Formula & Space group & System & Theory & Result \\
\hline
Ba2IrPtZn6 & Fm-3m & (110) surface, ending in 4 Zn over Ba2IrPtZn2 and, on the other side, ending in Ba2IrPtZn2 over 4 Zn & r2SCAN meta-GGA & surface energy γ̄ (mean of top and bottom surfaces) 1.05 J m-2; mean direction-averaged surface stress (tensile positive) 0.6 N/m \\
Y$_{4}$AuAl$_{12}$ intermetallic & Im$\bar{3}$m & (110) face, 2 Al termination above Y$_{2}$Al$_{2}$ and, on the other side, 2 Al termination above Y$_{2}$AuAl$_{2}$ & r2SCAN meta-GGA & surface energy γ̄ (mean of top and bottom surfaces) 1.29 J m-2; mean direction-averaged surface stress (tensile positive) 0.3 N/m \\
barium iron tantalum oxide (Ba$_{2}$FeTaO$_{6}$) & Fm$\bar{3}$m & (100) face, FeTaO$_{4}$ termination above Ba$_{2}$O$_{2}$ and, on the other side, Ba$_{2}$O$_{2}$ termination above FeTaO$_{4}$ & r²SCAN+U & surface energy γ̄ (mean of top and bottom surfaces) 1.21 J m-2; E − E$_{VBM}$ of occupied surface states 0.96 eV; mean direction-averaged surface stress (tensile positive) 2.3 N/m \\
strontium rhodium tin antimonide (Sr$_{2}$Rh$_{4}$Sn$_{3}$Sb) & P$\bar{4}$m2 & (001) face, Rh termination above SnSb and, on the other side, Sr termination above Sn & r2SCAN meta-GGA & surface energy γ̄ (mean of top and bottom surfaces) 1.11 J m-2; mean direction-averaged surface stress (tensile positive) 0.4 N/m \\
titanium palladium germanide (TiPdGe) & P$\bar{6}$2m & (10$\bar{1}$0) face, Pd termination above Ge and, on the other side, TiPdGe termination above Pd & r2SCAN meta-GGA & surface energy γ̄ (mean of top and bottom surfaces) 1.79 J m-2; mean direction-averaged surface stress (tensile positive) 2.6 N/m \\
mercury zinc sulfide (HgZnS$_{2}$) & P$\bar{4}$m2 & (100) face, ZnS termination above HgS and, on the other side, HgS termination above ZnS & r2SCAN meta-GGA & surface energy γ̄ (mean of top and bottom surfaces) 0.37 J m-2; E − E$_{VBM}$ of occupied surface states 0.23 eV; mean direction-averaged surface stress (tensile positive) 0.3 N/m \\
GdTl & P4/mmm & (001) surface, ending in Gd over Tl and, on the other side, ending in Tl over Gd & r2SCAN meta-GGA & surface energy γ̄ (mean of top and bottom surfaces) 1.21 J m-2; mean direction-averaged surface stress (tensile positive) -0.1 N/m \\
zirconium phosphide (ZrP$_{2}$) & Pnma & (001) face, P termination above P and, on the other side, P termination above Zr & r2SCAN meta-GGA & surface energy γ̄ (mean of top and bottom surfaces) 1.36 J m-2; mean direction-averaged surface stress (tensile positive) 0.8 N/m \\
La$_{6}$SiP$_{4}$ & Cmcm & (001) face, La termination above P and, on the other side, LaSi termination above La & r²SCAN+rVV10 & surface energy γ̄ (mean of top and bottom surfaces) 0.94 J m-2; mean direction-averaged surface stress (tensile positive) 0.0 N/m \\
Sc$_{5}$Ag$_{4}$Zn intermetallic & P4/mmm & (100) face, 5 Sc termination above Ag$_{4}$Zn and, on the other side, Ag$_{4}$Zn termination above 5 Sc & r2SCAN meta-GGA & surface energy γ̄ (mean of top and bottom surfaces) 1.48 J m-2; mean direction-averaged surface stress (tensile positive) 1.3 N/m \\
Tm3Ni6Al2 & Im-3m & (211) surface, ending in Tm over Ni (out of 3 Ni), Ni6Al (out of Ni6Al2) and 2 Tm and, on the other side, ending in Al (out of Ni6Al2) over 2 Tm, 2 Ni (out of 3 Ni) and 2 Al & r2SCAN meta-GGA & surface energy γ̄ (mean of top and bottom surfaces) 1.89 J m-2; mean direction-averaged surface stress (tensile positive) 0.8 N/m \\
CuPN$_{2}$ & I$\bar{4}$2d & (101) face, half a plane of Cu termination above N & r2SCAN meta-GGA & surface energy γ̄ (mean of top and bottom surfaces) 1.82 J m-2; mean direction-averaged surface stress (tensile positive) 1.7 N/m \\
Y4PdAu3 & Pmm2 & (001) surface, ending in Y over Au and, on the other side, ending in Y over Pd & r2SCAN meta-GGA & surface energy γ̄ (mean of top and bottom surfaces) 1.08 J m-2; mean direction-averaged surface stress (tensile positive) 1.1 N/m \\
Ag4InP10 & R3m & (0001) surface, ending in Ag3P over 3 P and, on the other side, ending in Ag over 3 P & r2SCAN meta-GGA & surface energy γ̄ (mean of top and bottom surfaces) 0.50 J m-2; mean direction-averaged surface stress (tensile positive) -0.4 N/m \\
CuNiS2 & Cmc21 & (001) surface, ending in half a plane of S over Ni and, on the other side, ending in half a plane of S over S and Cu & r2SCAN meta-GGA & surface energy γ̄ (mean of top and bottom surfaces) 0.69 J m-2; mean direction-averaged surface stress (tensile positive) 0.6 N/m \\
magnesium cadmium tin phosphide (MgCdSn$_{2}$P$_{4}$) & I$\bar{4}$ & (110) face, MgSnP$_{2}$ termination above CdSnP$_{2}$ and, on the other side, CdSnP$_{2}$ termination above MgSnP$_{2}$ & r²SCAN+rVV10 & surface energy γ̄ (mean of top and bottom surfaces) 0.87 J m-2; unoccupied surface-state position below the conduction band edge 0.24 eV; mean direction-averaged surface stress (tensile positive) 0.5 N/m \\
MgCdSi$_{2}$P$_{4}$ & I$\bar{4}$ & (001) face, half a plane of P termination above CdSi and, on the other side, half a plane of P termination above MgSi & r2SCAN meta-GGA & surface energy γ̄ (mean of top and bottom surfaces) 1.16 J m-2; E − E$_{VBM}$ of occupied surface states 0.82 eV; unoccupied surface-state position below the conduction band edge 0.52 eV; mean direction-averaged surface stress (tensile positive) 1.5 N/m \\
C40 TaGe$_{2}$ & - & (10$\bar{1}$0) face, Ta termination above 2 Ge and, on the other side, 2 Ge termination above Ge & r2SCAN meta-GGA & surface energy γ̄ (mean of top and bottom surfaces) 1.66 J m-2; mean direction-averaged surface stress (tensile positive) 1.7 N/m \\
gadolinium iron boride (Gd$_{5}$Fe$_{2}$B$_{6}$) & R$\bar{3}$m & (01$\bar{1}$2) face, half a plane of Fe termination above Gd and, on the other side, half a plane of Fe termination above 2 B & r2SCAN meta-GGA & surface energy γ̄ (mean of top and bottom surfaces) 1.65 J m-2; mean direction-averaged surface stress (tensile positive) 1.3 N/m \\
barium bismuth oxide (Ba$_{5}$Bi$_{2}$O$_{10}$) & Cc & (001) face, half a plane of O termination above Ba and 2 O and, on the other side, half a plane of O termination above Ba and O & r2SCAN meta-GGA & surface energy γ̄ (mean of top and bottom surfaces) 0.56 J m-2; mean direction-averaged surface stress (tensile positive) 0.6 N/m \\
LaFe4Sb12 & Im-3 & (111) surface, ending in 4 Fe over 3 Sb and, on the other side, ending in 3 Sb over LaSb6 & r2SCAN meta-GGA & surface energy γ̄ (mean of top and bottom surfaces) 0.91 J m-2; mean direction-averaged surface stress (tensile positive) 0.4 N/m \\
Li$_{23}$Sr$_{6}$ intermetallic & Fm$\bar{3}$m & (111) face, 3 Li termination above Li and, on the other side, 3 Sr termination above 3 Li & r2SCAN meta-GGA & surface energy γ̄ (mean of top and bottom surfaces) 0.45 J m-2; mean direction-averaged surface stress (tensile positive) 0.2 N/m \\
HfZr4Zn5 & P4/mmm & (001) surface, ending in Zr over Zn, Zr, Zn, Zr, Zn and Hf and, on the other side, ending in Zn over Zr, Zn and Hf & r2SCAN meta-GGA & surface energy γ̄ (mean of top and bottom surfaces) 2.03 J m-2; mean direction-averaged surface stress (tensile positive) 2.8 N/m \\
scandium titanium nitride (ScTi$_{3}$N$_{4}$) & Cmmm & (010) face, Ti$_{2}$N$_{2}$ termination above ScTiN$_{2}$ and, on the other side, ScTiN$_{2}$ termination above Ti$_{2}$N$_{2}$ & r2SCAN meta-GGA & surface energy γ̄ (mean of top and bottom surfaces) 1.45 J m-2; mean direction-averaged surface stress (tensile positive) 3.6 N/m \\